DFT results

Within PBEsol ΔSCF on HSE06 geometries, an N atom (bonded to 3 Si at 1.67 to 1.75 Å; bonded to the added Si; 6.4 Å into the amorphous Si3N4 from the other interface) at interstitial Si (charge +2; 6.8 Å into the amorphous Si3N4 from the interface) in a stack of SiO₂-covered Si₃N₄ (remark: atoms' shifts narrowly missed their lab check; one small model of the interface; includes a wider rearrangement of the stack; a bond of the stack has broken) is found to have a contribution of final-state screening to the nitrogen 1s XPS shift compared with the same atom without the defect of -0.35 eV.